Computed values

At the PBEsol on r²SCAN+rVV10 geometries level, a free-standing (0001) film of 7 cation layers cut from wurtzite (P63mc) AlN (2×2 cell, with 3 × (OH⁻ added on the positive face and H⁺ added on the negative face), doped with 1 Lu for Al per 33 Å² cell, dopants in the middle layers) (remark: not checked against measurements; sensitive to the arrangement of H; its sign can depend on which middle layer the dopants took) shows a change on doping in the vacuum-level step (polarization's positive face minus polarization's negative face) of -0.13 eV. At the HSE06 ΔSCF level, a Hf atom (bonded to 6 O at 2.07 to 2.37 Å; 2.0 Å from the defect's centre; 4.2 Å into the monoclinic HfO2 from the interface) at an O vacancy (charge -2; 5.9 Å into the monoclinic HfO2 from the interface) in a stack of amorphous SiO2 with a monoclinic HfO2(001) overlayer (remark: atoms' shifts narrowly missed their lab check; one small model of the interface; the frozen core made Hf's shifts 21% too large in test molecules) shows a core-level Hf 4f binding-energy shift (relative to the same atom without the defect) of -2.38 eV. According to ωB97X-D3(BJ), the metathesis reaction SiH2ClCH3 + SiH4 → SiH3Cl + SiH3CH3 in the gas phase has a Si-C distance (reacting bond in the first reactant) of 1.86 Å, a Si-C Mayer bond order (reacting bond in the first reactant) of 1.13, a Hirshfeld charge on the Si in the first reactant of 0.35 e, a Si-H distance (reacting bond in the second reactant) of 1.48 Å, a Si-H Mayer bond order (reacting bond in the second reactant) of 0.96 and a Hirshfeld charge on the Si in the second reactant of 0.29 e. At the HSE06-D3(BJ)//r²SCAN+rVV10 level, the etch step *ZrBr2 + HBr(g) → *ZrBr2-Br + H (on 1 O), where Br is shared with Zr (HBr splitting its H-Br bond; once the site has reacted with 2 HBr) on monoclinic ZrO2 (001) surface without adsorbates (A_cell = 1.07 nm²) (remark: not checked against measurements; other bonds change too; the product isn't quite the equation's; the surface is metastable, as it has a lower form) shows a reaction energy (from the separated reactants to the product) of 0.55 eV. At the B3LYP-D4/C-PCM level, aqueous H3PO4 etching of the Hf–O bond of Hf(OH)3-OY(OH)2(H2O) (cluster model of doped/mixed HfO2) (1 M etchant, 3 more waters treated explicitly, bond from the metal to the incoming group forms first) (remark: this method missed its lab check; the metal has fewer neighbors than in many solids, so may react far more easily than its film; the metal may hold too few waters; ωB97M-V's barriers on metals are below measured ones; forms with a further bridge, which can be much lower, were left out) shows a Gibbs energy rise at 25 °C (between the two points that set ωB97M-V's barrier) of 47.2 kJ/mol. At the r²SCAN on HSE06 geometries level, interstitial H next to interstitial H in θ-Al2O3 [C2/m] (charge +1, spin 1/2, about C1 symmetry, nucleus: O with 3 Al at 1.74 to 1.83 Å, 2.46 Å from the atom with the most spin) (remark: this charge is never the stable one; in a test radical the isotropic part was over 25% off the all-electron value) shows an isotropic ¹⁷O hyperfine coupling a of -33.9 MHz and an axial ¹⁷O hyperfine coupling b (A∥ = a + 2b) of -7.36 MHz. According to PBEsol ΔSCF on HSE06 geometries, a Si atom (bonded to 1 O at 1.61 Å, 1 Br at 2.23 Å and 2 Ge at 2.36 to 2.37 Å; bonded to the added Br; 0.4 Å into the Si0.75Ge0.25 from the Si0.75Ge0.25/SiO2 interface at the channel's lower face) at a Si dangling bond (backed by two Ge and one O) with added Br (charge 0; 0.6 Å into the amorphous SiO2 from the Si0.75Ge0.25/SiO2 interface at the channel's lower face) in a stack of HfO2/SiO2 on strained Si0.75Ge0.25(001) lattice-matched in plane to Si (remark: atoms' shifts narrowly missed their lab check; one small model of the interface; the alloy is an ordered stand-in; the frozen core made Si's shifts 12% too large in test molecules) has a core-level Si 2p binding-energy shift (relative to the mean line inside the Si0.75Ge0.25 without the defect) of 1.52 eV, an initial-state part of the Si 2p shift (relative to the mean line inside the Si0.75Ge0.25 without the defect) of 1.07 eV and a final-state (screening) part of the Si 2p shift (relative to the mean line inside the Si0.75Ge0.25 without the defect) of 0.45 eV. According to r²SCAN+rVV10, the band of the Si-O stretch of O bonded to Mo and Si (the lower in wavenumber of 2 such; one mode per cell) at the reacting site before the step O-H* + (O)2MoCl3* → (O)3MoCl2* + HCl (earlier: MoCl5 binds at O-H and loses Cl as HCl, then the grafted group loses Cl as HCl to another O-H) on a-SiO2 terminated by OH at an areal density of 4.1 nm⁻² (1.5 nm² per periodic cell) (remark: not checked against measurements; one small patch, and a learned potential made the glass; noisy force constants; less sure, as it couples to atoms that were held) has an infrared intensity (per cell, field normal to the surface) of 16 km/mol. According to DFT-r2SCAN, a Ga atom (bonded to 5 O at 1.85 to 2.00 Å) in amorphous In-Ga oxide (In:Ga = 2:1) (defect-free, quenched sample 3) (remark: such values missed their lab check; a learned potential made the glass) has a quadrupole coupling C_Q of ⁷¹Ga of -16.5 MHz and a field-gradient asymmetry η of 0.88. At the r²SCAN-D4//ωB97X-D3(BJ) level, the metathesis reaction TiH3Cl + SiH4 → TiH4 + SiH3Cl in the gas phase (remark: not checked against measurements) shows a reaction enthalpy at 298 K of 137.1 kJ/mol. At the r²SCAN+rVV10 on r²SCAN geometries level, one impact of a neutral 25 eV Ar atom on rearranged form of bare β-Si3N4(0001) (incident along the normal, aimed at a point 0.1 Å from the highest Si atom, on a line that passes 0.10 Å from Si 0.6 Å below the top and 1.66 Å from N at the top, slab at 0 K, at the moment of the greatest force on the projectile) (remark: not checked against measurements; one trajectory, not a mean) shows a potential energy (relative to the slab at rest and the projectile far away) of 14.31 eV. At the r²SCAN-D4//ωB97X-D3(BJ) level, the protolytic elimination of HCl from RuCl4 + HBr to form RuBrCl3 in the gas phase (remark: the same calculation in ωB97M-V missed its lab check on transition metals' reaction enthalpies; a ground state's spin is unsure) shows a reaction enthalpy at 298 K of -18.4 kJ/mol. At the DFT-r2SCAN level, P diffusion along the (11-24)[1-100] symmetric tilt grain boundary in hcp Ru (remark: this method missed its lab check) shows a migration barrier of the pair of substitutional P and a vacancy on Ru sites (along [1-100]) of 1.90 eV, a migration barrier of the pair of substitutional P and a vacancy on Ru sites (along [22-4-3]) of 1.43 eV, a migration barrier of the P interstitial or interstitialcy (along [1-100]) of 2.51 eV and a migration barrier of the P interstitial or interstitialcy (along [22-4-3]) of 2.26 eV. At the HISS level, W replacing Zn, plus added H, near the interface of an amorphous Al2O3 layer on amorphous InGaZn4O7 (within non-crystalline Al2O3, 0.0 Å from interface no. 1) (remark: one site in one model; the passivant doesn't stay bonded at the defect; its depth differs with its charge; not checked against measurements) shows a passivation reaction energy (negative if exothermic) exchanging atoms with H2 molecules (Fermi level at mid-gap of amorphous InGaZn4O7) of -1.04 eV. According to RPBE, a single Pb adatom on Rh(111) (remark: the same calculation in r2SCAN+rVV10 missed its lab check on barriers) has a hopping diffusion barrier in the easiest direction of 0.074 eV. At the DFT-r2SCAN level, the iron–boron complex (FeGa–BGa) in wurtzite GaN (net spin moment: 4 μB for charge +1, 5 μB for charge 0) (remark: may be a broken-symmetry spin state; such energies were too low in their lab check) shows a vertical emission energy if radiative (electron capture at charge +1) of 1.22 eV and a vertical photoionization energy (hole release from charge +1) of 1.15 eV. According to DFT-r2SCAN, AlP [F-43m] (tensile axis ∥ [100], all other σij = 0) has a transverse strain (perpendicular to the load and to [010], at 30% tensile strain) of -5.0 %. According to transition-state theory with Eckart tunneling on r²SCAN-D4//ωB97X-D3(BJ), the oxidative addition reaction Mo(C6H6)(CO)2 + HCl → MoH(C6H6)Cl(CO)2 in the gas phase (remark: the same calculation in ωB97M-V missed its lab check on rates; in ωB97M-V at 300 °C it's limited by collisions, so only an upper bound; part of the path wasn't followed, so the barrier may be higher; overstated, as the saddle lies below the reactants; may be far slower at low pressure) has a log10 of the rate constant in cm³ molecule⁻¹ s⁻¹ (100 °C, high-pressure limit) of -9.4, a log10 of the rate constant in cm³ molecule⁻¹ s⁻¹ (200 °C, high-pressure limit) of -9.4, a log10 of the rate constant in cm³ molecule⁻¹ s⁻¹ (300 °C, high-pressure limit) of -9.3 and a log10 of the rate constant in cm³ molecule⁻¹ s⁻¹ (400 °C, high-pressure limit) of -9.3. At the HSE06-D3(BJ)//r²SCAN+rVV10 level, the etch step (*NH)(*O)SiF2 + HF(g) + NH3(g) → (*NH)SiF3 + *OH + NH3(g) (HF breaking the Si-O back bond, with NH3 as the proton's relay; once the site has reacted with 1 HF) on a-Si2N2O slab carrying 1.7 NH2, 3.4 OH and 3.4 NH per nm² of surface (the Si atom with initial neighbours F 1.58 Å, F 1.60 Å, O 1.62 Å, N 1.68 Å, cleaving its 1.62 Å bond, 1.18 nm² slab cell) (remark: its edge-sharing tetrahedra may be unusually reactive; one patch of a glass that a learned potential made; one site of one small amorphous model; the surface is metastable, as it has a lower form) shows a calculated gap of the thin slab with its surface states (after the step, with any gaseous product gone) of 5.29 eV, a highest occupied level of the slab (after the step, with any gaseous product gone, relative to vacuum) of -6.68 eV and a lowest unoccupied level of the slab (after the step, with any gaseous product gone, relative to vacuum) of -1.40 eV. At the detailed balance with unit sticking on optB88-vdW//rev-vdW-DF2 level, CH2NH adsorbed on Al/Cu-terminated η2-CuAl(001) (axes b < c < a) (remark: the same calculation in rev-vdW-DF2 missed its lab check on binding energies) shows a log10 of the desorption rate constant in s⁻¹ (200 °C) of -5.9, a log10 of the desorption rate constant in s⁻¹ (300 °C) of -1.8 and a log10 of the desorption rate constant in s⁻¹ (400 °C) of 1.1. At the PW6B95-D3(BJ)//ωB97X-D3(BJ) level, the gas-phase ligand exchange Ti(N(CH3)2)2Cl2 + BH3 → TiH(N(CH3)2)2Cl + BH2Cl (remark: not checked against measurements) shows a reaction enthalpy at 298 K of 92.1 kJ/mol. According to r²SCAN+rVV10, the reaction Nb-O + H2 → Nb-H + H-O of one molecule with one Nb-O bond in amorphous Nb2O5 (at one 3.99 Å bond picked for a low transition state, with the attacked Nb bonded to 6 O, and the leaving O to 2 Nb at angles of 55° and 167° to the bond) (remark: this method missed its lab check on reaction energies; a learned potential made the glass; other bonds change too; the search is unsure in glasses with a metal; reducing the cations instead may be far more favourable; the attacked bond doesn't fully break; counted from a lower form of the glass) has a reaction energy (from the free gas and the empty glass, negative if favourable) of 0.29 eV. At the DFT-r2SCAN level, Ru2Al3 [I4/mmm] (Os2Al3-type structure, in tension along [110], other stresses relaxed) (remark: this method missed its lab check; in r2SCAN an instability sets in before the peak) shows an ideal tensile strength (first peak of the true stress) of 34.4 GPa and a ratio of the ideal strength to the Young's modulus of 0.107. According to rev-vdW-DF2, an ordered monolayer of the amine C4H11N (R-NH2 → RNH2*, R = butyl) on clean AlN(10-10) (Γ = 2.59 molecules nm⁻², 2/cell) (remark: this kind of calculation missed its lab check; such tilts were far too large; protons moved, so the layer isn't quite the equation's product) has a mean tilt of the tails from the surface normal of 85.5 degrees. At the DFT-r2SCAN level, the copper–silicon complex (Cu_i–Si_Hf) in monoclinic HfO2 [P2_1/c] (charge 0, C1 symmetry, local vibrational mode: the highest of 2) (remark: its lab check passed, but had no case like this) shows an isotope shift of the harmonic wavenumber (³⁰Si in place of ²⁸Si at the defect's Si) of -9.1 cm-1. At the CCSD(T) with measured sublimation enthalpies and rev-vdW-DF2's formation energy of the solid level, the TiCl4/SiH3N(CH3)2 process 5 TiCl4 (gas) + 13 SiH3N(CH3)2 (gas) -> Ti5Si3 (solid) + 13 CH3NCH2 (gas) + 10 SiCl2 (gas) + 26 H2 (gas) shows a reaction enthalpy at 298 K of 31.52 eV. At the rev-vdW-DF2 with HSE06 band edges level, strontium substituting for aluminum (SrAl) in ordered Sc0.125Al0.875N [Cm] (atomically ordered alloy, substitution at the 2a Wyckoff site, 4 neighbouring N atoms, average site–N distance 1.91 Å, atoms exchanged with the pure elements) (remark: not converged with the cell's size; not checked against measurements) shows a formation energy with Fermi level in mid gap of 3.74 eV and a most stable charge with Fermi level in mid gap of -1 e. According to DFT-HSE06, Bi on Ti's site in tetragonal BaTiO3 [P4mm] (with the pure elements as reservoirs) (remark: the perfect host is probably unstable at 0 K; a hybrid suits this metal reservoir poorly; not checked against measurements) has a formation energy with Fermi level in mid gap of 7.91 eV, a most stable charge with Fermi level in mid gap of 1 e, a formation energy with Fermi level at valence band top (charge +1) of 6.24 eV and a formation energy with Fermi level at valence band top (charge -1) of 9.89 eV. According to optB86b-vdW, a bilayer of α-In2Se3-type Al2Se3 (fourfold side down) midway between AbBcA BcCaB and AbBcA CaAbC stacking (bottom-up stacking notation, uppercase anions) (remark: not checked against measurements; rough, as the gap is nearly or fully closed) has an electrostatic potential step (vacuum above minus below) of -3320.4 mV. At the DFT-HSE06 level, the yttrium–fluorine complex (YZr–FO) in ordered Hf0.5Zr0.5O2 [Pc] (polar orthorhombic phase, alternating Hf/Zr (001) layers, charge state +1, S = 1/2, O site coordinated by 1 Hf and 2 Zr (average distance 2.11 Å), approximately C1 symmetry) (remark: a lower, rearranged state exists) shows a net spin on all the F atoms of 0.00 electrons, a net spin on all the Hf atoms of -0.03 electrons, a net spin on all the O atoms of 1.04 electrons, a net spin on all the Y atoms of 0.00 electrons and a net spin on all the Zr atoms of -0.01 electrons. According to LC-ωPBE-D3(BJ)/SMD//B3LYP-D4 with no outer waters and a literature proton hydration energy, the aqueous equilibrium [Ga(CH3N5)2(OH)2(H2O)2]⁺ ⇌ [Ga(CH2N5)(CH3N5)(OH)2(H2O)] + H2O + H⁺ (ligand, in any protonation state: 5-aminotetrazolate) (remark: the same calculation in ωB97M-V/SMD missed its lab check; the method's mean absolute error on like measurements is 4.1 log units) has a pKa at 25 °C of 3.2. According to DFT-r2SCAN, the bound He–vacancy pair, with the vacancy on the Si site, in Pd2Si [P-62m] (lowest-energy Si site, He coordinated to 9 Pd) has a Bader charge of He of -0.08 e and a Bader volume of He of 5.9 Å³.